1. In3GaP2Sb2 in Pm: r²SCAN DOS within ~0.4 eV of EF 0.081 states/eV per atom
2. tetragonal RbLiWO4 in I-4, #82: r²SCAN (remark: doubtful) hole eff. mass (directional harmonic avg.) 4.598 m₀
3. SrSnF6 in P312, neutral F vacancy, 24-atom cell: r²SCAN (remark: doubtful) maximum local spin moment 0.150 μB
4. tetragonal La2AuIn8 in P4/mmm, #123, Pd(Au) defect, 1 in every 4 substituted: HSE06 DOS within ~0.4 eV of EF 0.361 states/eV per atom
5. Ba3Nb4O12 in Im-3m, K substituting for Ba, 1 in 6: BEEF-vdW DOS within ~0.4 eV of EF 0.167 states/eV per atom
6. (110) tetragonal V2MoAu surface in P4/mmm, #123, film thickness 6.6 Å: r²SCAN DOS within ~0.2 eV of EF 1.077 states/eV per atom
7. triclinic NbSe2Cl2 in P-1, #2, atomically thin sheet, 1-layer slab: rev-vdW-DF2 CBM effective mass 1.38 m₀
8. (110) cubic FrK2As surface in Fm-3m, #225, film thickness 5.9 Å: HSE06 calculated smallest direct gap 0.288 eV
9. Ta5Re6Si in Cmmm: N12 DOS within ~0.4 eV of EF 0.442 states/eV per atom
10. monoclinic HfTeSCl2 in Cm, #8: rev-vdW-DF2 formation enthalpy -1.4 eV/atom
11. trigonal MgZn5SeTe5 in P3m1, #156, Au(Mg) defect, 1 in every 4 substituted: PBEsol (remark: doubtful) net magnetic moment of the simulation cell (spin only) 0.322 μB, maximum local spin moment 0.052 μB
12. β-W, Ag(W) defect (14-fold site), 6.25% Ag substitution: r²SCAN DOS within ~0.4 eV of EF 0.478 states/eV per atom
13. chalcopyrite CdSiAs2, Zr(Cd) defect, 1 in every 8 substituted: MACE-MPA-0+D3(BJ) (machine-learned potential) substitutional energy -0.3 eV
14. (11-20) trigonal YScAu2Ge2 surface in P3m1, #156, film thickness 4.4 Å: HSE06 (remark: doubtful) conduction band minimum below the vacuum level 4.0 eV
15. orthorhombic Al5AsTe2Se2 in Immm, #71: r²SCAN formation enthalpy -0.3 eV/atom
16. monoclinic TaS2 in Cm, #8: r²SCAN+D3(BJ) lattice constant a 5.787 Å, lattice parameter b 3.342 Å, c 12.08 Å, mass density 7.057 g/cc, mean nearest-neighbor separation 2.464 Å, mean bond length at the S site for 3-fold coordination 2.465 Å [expt.: TaS2 (phase not stated): density 6.86 g/cm³]
17. In4S2Se3Te, neutral Te(S) defect (site 1 of 2) in a sheet, 20 atoms/cell: HSE06 out-of-plane distance between the outermost atoms 6.928 Å, average displacement of first-nearest-neighbor atoms away from the defect site 0.202 Å, largest host-atom relaxation distance 0.491 Å
18. V7Pt in I4/mmm, (100) surface, 10.5 Å film: HSE06 work function Φ 4.8 eV
19. cubic Mn2CoAl in F-43m, #216, Au(Co) defect, 1 in every 8 substituted: PBEsol (remark: doubtful: the moment doesn't fit the electron count, so bands are partly filled on this k-mesh) calculated energy separation between the highest filled and lowest empty states 0.000 eV
20. monoclinic Sn5Si3Ge2 in Cm, #8: SevenNet-0 (machine-learned potential) G_Hill 13.46 GPa, modulus of elasticity (Hill average) 36.96 GPa, ω_max(Γ) of the simulation cell 343.9 cm^-1, enthalpy of mixing ΔH_mix from the Cm end members SnGe and SnSi 6.247 meV atom⁻¹, Poisson's ratio (Voigt–Reuss–Hill average) 0.373, Vickers hardness (empirical model) 2.032 GPa
21. monoclinic MgZrGe2O7 in C2, #5, neutral H(i) defect, 33 atoms/cell: HSE06 largest host-atom relaxation distance 0.279 Å
22. Ga3PAsSb in Pmn21, Pb substituting for Ga (next to 1 As, 2 P and 1 Sb), 1 in 12: HSE06 (remark: doubtful: it includes the strain energy of another functional's geometry) substitutional energy 1.9 eV
23. (110) tetragonal RuCuGa2 surface in P4/mmm, #123, film thickness 8.8 Å: TM work function Φ 4.7 eV
24. orthorhombic CdHg3S3Se in Amm2, #38: HSE06 calculated bandgap 0.6 eV